Formula	System	Functional	Remark	EA [eV]
WS2	sheet, +1% biaxial strain in its plane	DFT-PBEsol	-	3.99
GeSb2STe3	sheet, +3% uniaxial strain in its plane, at right angles to a shortest lattice vector, other dimensions held	HSE03	doubtful	5.00
GaIn₃Te₂Se₂	free-standing 2D crystal, -2% in-plane uniaxial strain perpendicular to the shortest lattice vector	SCAN	doubtful	4.26
BiSbS₃	free-standing 2D crystal, +0.8% in-plane biaxial strain	BLYP	-	4.84
WAsBr	sheet, +2% biaxial strain in its plane	HSE06@PBE	doubtful	4.63
GeBiSbTe₄	free-standing 2D crystal, +1.2% in-plane biaxial strain	DFT-HSE06	doubtful	5.11
MoSe₂	free-standing 2D crystal, with the lattice vectors of MoS₂	DFT-r2SCAN	-	3.82
ZrNBr	free-standing 2D crystal, +1% in-plane biaxial strain	DFT (LDA)	-	4.96
SnSe₂	free-standing 2D crystal	DFT (LDA)	-	5.47
HfS₂	free-standing 2D crystal, uniaxial ε = -2% along the shortest lattice translation	HSEsol	-	5.03
MoSeTe	free-standing 2D crystal, -0.75% in-plane uniaxial strain perpendicular to the shortest lattice vector	DFT-PBE	doubtful	4.18
MgBi2Se4	sheet	DFT-PBEsol	-	4.22
MoWS₄	free-standing 2D crystal	DFT-PBEsol	-	3.99
ReTaS₄	free-standing 2D crystal	DFT-PBE	-	4.31
GaInS₂	free-standing 2D crystal, with the lattice vectors of InGaSe₂	DFT-r2SCAN	doubtful	4.92
MoSSe	sheet	HSE03	-	3.93